Calculated properties

1. monoclinic NdB3O6 (C2/c), at 600 K: DFT (r2SCAN) cubic forces at classical thermal displacements percent of harmonic 17, four phonon percent of heat carrying phonons scattering 17, tunnelling percent of conductivity 20
2. trigonal Sr3P6O6N8 (P-3), at 600 K: DFT (r2SCAN) cubic forces at classical thermal displacements percent of harmonic 17, four phonon percent of heat carrying phonons scattering 14, tunnelling percent of conductivity 28
3. triclinic BaCr2P4O14 (P-1), at 600 K: r²SCAN+U cubic forces at classical thermal displacements percent of harmonic 18, four phonon percent of heat carrying phonons scattering 13, tunnelling percent of conductivity 19
4. orthorhombic SnMnSb2O8 (Cmmm), at 300 K: r²SCAN+U cubic forces at classical thermal displacements percent of harmonic 14, four phonon percent of heat carrying phonons scattering 4, tunnelling percent of conductivity 1